Computed values

When CH3CH2OH(a) → CH3CH2O(a) + H(a) on the Mo(110) surface with a preadsorbed iodine density of 5.3 atoms/nm² (lateral cell area: 1.12 nm²) is calculated with RPBE//rev-vdW-DF2 (remark: not checked against measurements; the layer rearranges into a higher form than its reference, and a lower one may exist), the reaction energy (each species adsorbed separately) is -0.54 eV. When a Zn atom (bonded to 4 O; 3.99 Å from the defect) at an O vacancy (charge +2; the missing O was bonded to 4 In; nearest metals In at 2.6 Å, In at 2.7 Å, In at 2.7 Å, In at 2.8 Å and Zn at 3.4 Å) in amorphous In-Zn-O with In:Zn = 1:1 is calculated with HSE06 on r2SCAN geometries (remark: such values missed their lab check; a learned potential made the glass; includes a lasting rearrangement of the glass; the sign means little, as η is near 1), the quadrupole coupling C_Q of ⁶⁷Zn is 19.7 MHz. We ran rev-vdW-DF2 on SiH3N(CH3)2* on Co/Si-terminated CoSi(100) precovered with 8.5 Cl*/nm² (lateral cell area: 1.17 nm²) (remark: the surface itself rearranges) and found that its C-N bond length within the adsorbate is 1.45 Å, its N-Si bond length within the adsorbate is 1.74 Å and its longest Si-H bond length within the adsorbate is 1.50 Å. We ran HSE06 on Sn_Ga-N_As in zinc-blende AsGa (F-43m, no. 216) (charge 0, spin 1/2, about C3v symmetry, nucleus: Ga with 4 As at 2.45 to 2.46 Å, 6.47 Å from the atom with the most spin, mean of 3 alike) (remark: the isotropic part lacks core polarization) and found that its isotropic ⁶⁹Ga hyperfine coupling a is 84.6 MHz and its axial ⁶⁹Ga hyperfine coupling b (A∥ = a + 2b) is 4.39 MHz. When Co on Si's site in zinc-blende SiGe (F-43m) (an ordered alloy, charge -2, spin 3/2, about Td symmetry, nucleus: Ge with 4 Si at 2.39 to 2.41 Å, 6.05 Å from the atom with the most spin, mean of 12 alike) is calculated with HSE06, the net spin on the atom (in its Voronoi cell) is 0.010 electrons, the net s spin on the atom (in its PAW sphere) is 0.002 electrons and the net p spin on the atom (in its PAW sphere) is 0.004 electrons. We ran a mean-field microkinetic model on rev-vdW-DF2 (worse than guessing on published processes) on thermal Ir ALD on Ir(111) (Ir(hfac)(CO)2/purge/O2/purge) (doses: 10 Pa for 2 s then 100 Pa for 10 s, with 5 s purges, hfac: hexafluoroacetylacetonate) (remark: this model missed its lab check; the model has no sink for the precursor's carbon, so any that stays limits growth; etching; that may be false, as this functional puts deposition too far uphill; the outcome rests on a by-product's vapour pressure, which is very unsure; etching may be this functional's error) and found that its net Ir growth per cycle (400 °C) is -3.3 atoms/nm². We ran HSE06 on r2SCAN geometries on an In atom (bonded to 5 O; 3.40 Å from the defect) at an O vacancy (charge 0; the missing O was bonded to 2 In and 1 Zn; nearest metals In at 1.2 Å, In at 2.1 Å, Zn at 2.2 Å, Zn at 3.1 Å and In at 3.4 Å) in amorphous In-Zn-O with In:Zn = 5:1 (remark: such values missed their lab check, which had only other elements; a learned potential made the glass) and found that its quadrupole coupling C_Q of ¹¹⁵In is 333 MHz. When an O atom (bonded to 1 H at 1.00 Å and 2 Ga at 1.89 to 1.95 Å; bonded to the added H; 3.3 Å into the amorphous InGaZnO4 from the interface) at interstitial H (charge +1; 4.0 Å into the amorphous InGaZnO4 from the interface) in a stack of HfO2 on InGaZnO4 (both amorphous) is calculated with r2SCAN ΔSCF on HSE06 geometries (remark: atoms' shifts narrowly missed their lab check; one small model of the interface), the core-level O 1s binding-energy shift (relative to the mean line inside the amorphous InGaZnO4 without the defect) is 1.49 eV.